Simulation summary

[DFT-r2SCAN] BaMg2InSn (space group P4/nmm): elastic constant (C11) = 69.5 GPa, elastic constant (C12) = 19.2 GPa, elastic constant (C13) = 25.0 GPa, elastic constant (C33) = 71.8 GPa, elastic constant (C44) = 25.8 GPa, elastic constant (C66) = 26.2 GPa
[DFT-r2SCAN] Ca2Pd2Ag3 (space group C2/m): elastic constant (C44) = 34.3 GPa, elastic constant (C55) = 25.2 GPa, elastic constant (C66) = 29.8 GPa, elastic constant (C15) = 0.0 GPa, elastic constant (C25) = 16.5 GPa, elastic constant (C35) = -1.6 GPa
[r2SCAN+rVV10] ZnScInSe3 (space group Cmcm): elastic constant (C44) = 5.2 GPa, elastic constant (C55) = 29.9 GPa, elastic constant (C66) = 23.0 GPa
[r2SCAN+rVV10] Ba2AuAs2 (space group C2/m): elastic constant (C44) = 32.3 GPa, elastic constant (C55) = 34.9 GPa, elastic constant (C66) = 20.0 GPa, elastic constant (C15) = -9.2 GPa, elastic constant (C25) = -1.2 GPa, elastic constant (C35) = 0.0 GPa
[DFT-r2SCAN] YRhO3 (space group Pnma): elastic constant (C44) = 43.5 GPa, elastic constant (C55) = 130 GPa, elastic constant (C66) = 84.6 GPa
[DFT-r2SCAN] Mo12Al3Si (space group Pmmm): elastic constant (C44) = 116 GPa, elastic constant (C55) = 115 GPa, elastic constant (C66) = 115 GPa
[r2SCAN+rVV10] MnZr4Te8 (space group C2/m): elastic constant (C11) = 65.1 GPa, elastic constant (C12) = 22.7 GPa, elastic constant (C13) = 23.2 GPa, elastic constant (C22) = 90.9 GPa, elastic constant (C23) = 22.4 GPa, elastic constant (C33) = 91.7 GPa
[DFT-r2SCAN] CaZn3Ge2 (space group C2/m): elastic constant (C11) = 139 GPa, elastic constant (C12) = 34.0 GPa, elastic constant (C13) = 35.1 GPa, elastic constant (C22) = 118 GPa, elastic constant (C23) = 45.1 GPa, elastic constant (C33) = 99.5 GPa
[r2SCAN+rVV10] C12H24Br2FeN24O6 (space group P-1): elastic constant (C45) = 2.6 GPa, elastic constant (C46) = -1.4 GPa, elastic constant (C56) = -0.4 GPa
[DFT-r2SCAN] YMg2Sn2 (space group P4/mmm): elastic constant (C11) = 95.6 GPa, elastic constant (C12) = 29.3 GPa, elastic constant (C13) = 38.3 GPa, elastic constant (C33) = 104 GPa, elastic constant (C44) = 7.1 GPa, elastic constant (C66) = 30.5 GPa
[DFT-r2SCAN] La4AuAl12 (space group Im-3m): elastic constant (C11) = 139 GPa, elastic constant (C12) = 40.9 GPa, elastic constant (C44) = 57.8 GPa
[DFT-r2SCAN] Fe4Al11 (space group P-1): elastic constant (C44) = 83.0 GPa, elastic constant (C55) = 70.9 GPa, elastic constant (C66) = 76.9 GPa, elastic constant (C14) = -2.3 GPa, elastic constant (C15) = 18.6 GPa, elastic constant (C16) = 6.7 GPa